{"formula": "a-InGaZnO (In:Ga:Zn = 1:3:6)", "case": "O atom (bonded to 2 Ga and 1 Zn; 3.04 Å from the defect) at an O vacancy (charge +2; the missing O was bonded to 1 Ga and 3 Zn; nearest metals Zn at 2.1 Å, Ga at 2.3 Å, Zn at 2.5 Å, Zn at 2.6 Å and Zn at 3.1 Å)", "xc": "HSE06 on r2SCAN geometries", "remark": "such values missed their lab check; a learned potential made the glass; includes a lasting rearrangement of the glass", "quadrupole coupling C_Q of ¹⁷O [MHz]": 5.33}
{"formula": "a-InGaZnO (In:Ga:Zn = 2:2:1)", "case": "O atom (bonded to 2 In and 2 Zn at 2.02 to 2.19 Å), sample 8, generated by quenching, no defect introduced", "xc": "HSE06 on r2SCAN geometries", "remark": "such values missed their lab check; a learned potential made the glass", "quadrupole coupling C_Q of ¹⁷O [MHz]": 1.55}
{"formula": "a-InGaZnO (In:Ga:Zn = 1:1:4)", "case": "O atom (bonded to 4 Zn; 3.64 Å from the defect) at an O vacancy holding one H (charge +1; as H on metal; the missing O was bonded to 4 Zn; nearest metals Zn at 2.1 Å, Zn at 2.3 Å, Zn at 2.4 Å, Zn at 2.6 Å and Zn at 3.3 Å)", "xc": "r2SCAN", "remark": "such values missed their lab check; a learned potential made the glass; includes a lasting rearrangement of the glass", "quadrupole coupling C_Q of ¹⁷O [MHz]": 1.14, "field-gradient asymmetry η": 0.46}
{"formula": "a-InGaZnO4 (cooling rate 3 K/ps)", "case": "O atom (bonded to 1 In, 2 Ga and 1 Zn; 3.54 Å from the defect) at interstitial H (charge -1; as H on metal; nearest metals Zn at 1.8 Å, In at 1.9 Å, Zn at 2.5 Å, In at 3.4 Å and Zn at 3.5 Å)", "xc": "r2SCAN", "remark": "such values missed their lab check; a learned potential made the glass; usually not the lowest form at this charge; includes a lasting rearrangement of the glass", "quadrupole coupling C_Q of ¹⁷O [MHz]": -1.49, "field-gradient asymmetry η": 0.65}